Computed values

4H-silicon carbide in P63mc, W_{Si} defect, 4H polytype, charge 0, spin 1, on the quasi-cubic site of Si, about C3v symmetry, nucleus: Si with 4 C at 1.87 to 1.89 Å, 3.13 Å from the atom with the most spin, mean of 6 alike / r2SCAN on HSE06 geometries / site spin magnetisation (Voronoi-cell integration): 0.023 electrons
silicon, (C_{i} + Ge_{Si}) complex, charge -1, spin 1/2, about Cs symmetry, nucleus: Ge with 4 Si at 2.41 to 2.47 Å, part of the defect, 3.97 Å from the atom with the most spin / r2SCAN on HSE06 geometries / site spin magnetisation (Voronoi-cell integration): 0.002 electrons
β-silicon nitride, (H_{i} + B_{Si}) complex, charge -1, spin 1/2, about C1 symmetry, nucleus: Si with 4 N at 1.73 to 1.76 Å, 2.63 Å from the atom with the most spin / PBEsol on HSE06 geometries (remark: this charge is never the stable one) / site spin magnetisation (Voronoi-cell integration): 0.000 electrons
monoclinic hafnium oxide in P21/c, (v_{O} + v_{O}) complex, charge +1, spin 1/2, on the O site with 4 Hf at a mean 2.20 Å and the O site with 3 Hf at a mean 2.08 Å, about C1 symmetry, nucleus: Hf with 6 O at 2.04 to 2.22 Å, 6.28 Å from the atom with the most spin / r2SCAN on HSE06 geometries / site spin magnetisation (Voronoi-cell integration): 0.097 electrons
alpha-quartz silica in P3221, (N_{O} + As_{Si}) complex, charge -1, spin 1/2, about C1 symmetry, nucleus: Si with 4 O at 1.61 to 1.62 Å, 3.14 Å from the atom with the most spin / DD-PBE0 on HSE06 geometries (remark: this charge is never the stable one) / site spin magnetisation (Voronoi-cell integration): 0.005 electrons